A neutral Nb vacancy (site 3 of 3) in TaNb3N4 [Pmm2] (32-atom cell, from the pure elements) was studied in PET-OMat-S (machine-learned potential), where its E$_{form}$ equals 1.32 eV. Within GFN1-xTB (tight binding), NbW$_2$Mo$_3$S$_6$Se$_6$ [P$\bar{6}$2m] is found to have a N(E) within ~0.4 eV of E$_F$ of 0.294 states/eV per atom, a G$_{Hill}$ of 24.06 GPa, a VRH-averaged elastic modulus E of 61.99 GPa, a Γ-point frequency of the computational cell's topmost phonon branch of 397.3 cm-1 and a ΔE$_{mix}$ vs. P$\bar{6}$m2 WMoS$_2$Se$_2$ and P$\bar{6}$m2 NbMoS$_2$Se$_2$ of 0.607 meV atom⁻¹. A 2D form of CdSn$_5$O$_6$ [Pmm2] (2 layers) was studied in PBE+D3(BJ), where its cleaving energy equals 0.65 J m⁻². Within LDA, HT-clinoenstatite MgSiO$_3$(001) surface (9.8 Å film) (remark: doubtful: it includes the strain energy of another functional's geometry) is found to have a surface energy of 1.28 J m⁻². ZrSn$_2$GeO$_8$ [I$\bar{4}$] was studied in PBEsol, where its average volume per atom equals 10.9 Å^3/atom. Experiment gives CrB2 (P6/mmm) a work function of 3.18 eV (extrapolated to 0 K from linear high-temperature dependence). Within PBEsol, AlB2-type CrB$_2$(11$\bar{2}$0) surface [P6/mmm] (7.4 Å film) is found to have a workfunction of 5.61 eV. A 2D form of Janus SnSSe (3 layers) was studied in PBE+D3(BJ) (remark: doubtful), where its electron affinity (EA) equals 5.72 eV. As measured, undoped GeBi2Te4 (R-3m) has an optical gap of 0.23 eV (298 K). The $\mathrm{Cu_{i}}$ (q = 0) defect in GeBi$_2$Te$_4$ [R$\bar{3}$m] (28-atom cell) was studied in r²SCAN+rVV10, where its calculated widest gap in the density of states around E$_F$ equals 0.538 eV and its calculated ε(lowest unoccupied) − ε(highest occupied) equals 0.000 eV. loellingite FeAs$_2$(010) surface (11.7 Å film) was studied in PET-OMat-S+D3(BJ) (machine-learned potential), where its surface energy equals 1.75 J m⁻². Within PBEsol+D3, Si substituting for Ga (site 1 of 3) in InGa3N4 [P3m1] (1 in 12) (remark: doubtful: it includes the strain energy of another functional's geometry) is found to have a substitution energy E$_{sub}$ of -0.58 eV. Within r2SCAN, Bi substituting for Te (6-fold site) in Sn2GeSeTe2 [P3m1] (25% Bi) is found to have a length of lattice vector a of 4.255 angstrom, a c of 11.34 angstrom, an average of the 6 shortest interatomic distances from the doping site of 3.186 angstrom and an atomic volume change ΔΩ/Ω$_0$ of -0.447 %. Within PBE, the $\mathrm{V_{Ti}}$ (q = 0) defect (site 2 of 2) in Ti$_4$Si$_3$Ge [Fmmm] (32-atom cell, from the pure elements) is found to have an E$_{form}$ of 1.54 eV. Within r²SCAN+D3(BJ), the (100) surface of CuBiSCl2 [Cmcm] (8.0 Å film) is found to have an electron affinity (EA) of 4.36 eV. Within SCAN, the $\mathrm{As_{Te}}$ defect in Cd$_2$SeTe [P$\bar{4}$m2] (under -2.4% of biaxial strain in the (001) plane, 1 in 8) (remark: doubtful: it includes the strain energy of another functional's geometry) is found to have a substitution energy E$_{sub}$ of 1.36 eV. Within PBEsol, Hf$_5$Zr(11$\bar{2}$0) surface [P$\bar{6}$m2] (6.3 Å film) is found to have a workfunction of 3.22 eV. W$_2$Mo(010) surface [Cmmm] (19.1 Å film) was studied in PBE, where its ⟨d$_{NN}$⟩ equals 2.707 angstrom, its slab thickness between the outermost nuclei equals 17.19 angstrom and its minimum atomic pair distance r$_{min}$ equals 2.637 angstrom.